DFT results

According to r2SCAN, Pt7YSb2P2 (I4/mmm) has a plasma frequency of 3.83 eV, a rms Fermi velocity of 6.16 ×10⁵ m/s, a resistivity times mean free path of 22.8 ×10⁻¹⁶ Ω m², a lowest plasma frequency of 3.33 eV, a highest plasma frequency of 4.06 eV and a resistivity times mean free path along best axis of 20.4 ×10⁻¹⁶ Ω m².
According to r2SCAN, Al2Ga2Sr (I4/mmm) has a plasma frequency of 4.39 eV, a rms Fermi velocity of 7.65 ×10⁵ m/s, a resistivity times mean free path of 20.9 ×10⁻¹⁶ Ω m², a lowest plasma frequency of 2.81 eV, a highest plasma frequency of 5.00 eV and a resistivity times mean free path along best axis of 16.7 ×10⁻¹⁶ Ω m².
According to r2SCAN, NbHf3B4 (Amm2) has a plasma frequency of 4.65 eV, a rms Fermi velocity of 5.29 ×10⁵ m/s, a resistivity times mean free path of 12.3 ×10⁻¹⁶ Ω m², a lowest plasma frequency of 3.59 eV, a highest plasma frequency of 6.18 eV and a resistivity times mean free path along best axis of 7.10 ×10⁻¹⁶ Ω m².
At the r2SCAN level, Bi2MoTi8 (C2/m) shows a plasma frequency of 1.35 eV, a rms Fermi velocity of 1.50 ×10⁵ m/s, a resistivity times mean free path of 43.9 ×10⁻¹⁶ Ω m², a lowest plasma frequency of 1.30 eV, a highest plasma frequency of 1.39 eV and a resistivity times mean free path along best axis of 41.1 ×10⁻¹⁶ Ω m².
According to r2SCAN, TiSiS (P4/nmm) has a plasma frequency of 2.26 eV, a rms Fermi velocity of 3.75 ×10⁵ m/s, a resistivity times mean free path of 39.4 ×10⁻¹⁶ Ω m², a lowest plasma frequency of 0.97 eV, a highest plasma frequency of 2.68 eV and a resistivity times mean free path along best axis of 28.8 ×10⁻¹⁶ Ω m².
According to r2SCAN, Y3CBi (Cmmm) has a plasma frequency of 2.76 eV, a rms Fermi velocity of 3.73 ×10⁵ m/s, a resistivity times mean free path of 25.4 ×10⁻¹⁶ Ω m², a lowest plasma frequency of 2.25 eV, a highest plasma frequency of 3.10 eV and a resistivity times mean free path along best axis of 20.4 ×10⁻¹⁶ Ω m².
According to r2SCAN, La3CuAg2 (P4/mmm) has a plasma frequency of 4.58 eV, a rms Fermi velocity of 5.39 ×10⁵ m/s, a resistivity times mean free path of 13.2 ×10⁻¹⁶ Ω m², a lowest plasma frequency of 3.85 eV, a highest plasma frequency of 4.91 eV and a resistivity times mean free path along best axis of 11.7 ×10⁻¹⁶ Ω m².
According to r2SCAN, Zn5Zr3 (Cmmm) has a plasma frequency of 3.56 eV, a rms Fermi velocity of 4.72 ×10⁵ m/s, a resistivity times mean free path of 18.8 ×10⁻¹⁶ Ω m², a lowest plasma frequency of 3.35 eV, a highest plasma frequency of 3.67 eV and a resistivity times mean free path along best axis of 17.4 ×10⁻¹⁶ Ω m².
At the r2SCAN level, PdIr3Hf4 (Pm) shows a plasma frequency of 3.33 eV, a rms Fermi velocity of 3.19 ×10⁵ m/s, a resistivity times mean free path of 15.7 ×10⁻¹⁶ Ω m², a lowest plasma frequency of 3.12 eV, a highest plasma frequency of 3.68 eV and a resistivity times mean free path along best axis of 12.5 ×10⁻¹⁶ Ω m².
According to r2SCAN+rVV10, GaBa2Sb2 (Ibam) has a plasma frequency of 2.04 eV, a rms Fermi velocity of 3.86 ×10⁵ m/s, a resistivity times mean free path of 52.8 ×10⁻¹⁶ Ω m², a lowest plasma frequency of 1.19 eV, a highest plasma frequency of 3.00 eV and a resistivity times mean free path along best axis of 29.3 ×10⁻¹⁶ Ω m².
According to r2SCAN, Zr4UN5 (I4/m) has a plasma frequency of 3.30 eV, a rms Fermi velocity of 3.62 ×10⁵ m/s, a resistivity times mean free path of 18.2 ×10⁻¹⁶ Ω m², a lowest plasma frequency of 2.88 eV, a highest plasma frequency of 4.01 eV and a resistivity times mean free path along best axis of 12.5 ×10⁻¹⁶ Ω m².
According to r2SCAN+rVV10, CeRb2CsI8 (P2/m) has a plasma frequency of 1.98 eV, a rms Fermi velocity of 3.26 ×10⁵ m/s, a resistivity times mean free path of 129 ×10⁻¹⁶ Ω m², a highest plasma frequency of 3.41 eV, a resistivity times mean free path along best axis of 45.8 ×10⁻¹⁶ Ω m² and a spin polarisation of current of -8 %.
According to r2SCAN, IrMnTi4 (P4/mmm) has a plasma frequency of 3.57 eV, a rms Fermi velocity of 2.74 ×10⁵ m/s, a resistivity times mean free path of 10.9 ×10⁻¹⁶ Ω m², a lowest plasma frequency of 1.40 eV, a highest plasma frequency of 4.26 eV and a resistivity times mean free path along best axis of 7.62 ×10⁻¹⁶ Ω m².
According to r2SCAN, TaV2Mo (P4/mmm) has a plasma frequency of 5.94 eV, a rms Fermi velocity of 4.10 ×10⁵ m/s, a resistivity times mean free path of 6.17 ×10⁻¹⁶ Ω m², a lowest plasma frequency of 4.88 eV, a highest plasma frequency of 6.40 eV and a resistivity times mean free path along best axis of 5.28 ×10⁻¹⁶ Ω m².
According to r2SCAN+rVV10, RhLa2Te (P21/m) has a plasma frequency of 3.02 eV, a rms Fermi velocity of 4.68 ×10⁵ m/s, a resistivity times mean free path of 25.8 ×10⁻¹⁶ Ω m², a lowest plasma frequency of 2.56 eV, a highest plasma frequency of 3.74 eV and a resistivity times mean free path along best axis of 16.7 ×10⁻¹⁶ Ω m².
According to r2SCAN, CoHf2Sc (Pnma) has a plasma frequency of 1.69 eV, a rms Fermi velocity of 1.64 ×10⁵ m/s, a resistivity times mean free path of 31.2 ×10⁻¹⁶ Ω m², a lowest plasma frequency of 1.56 eV, a highest plasma frequency of 1.78 eV and a resistivity times mean free path along best axis of 29.9 ×10⁻¹⁶ Ω m².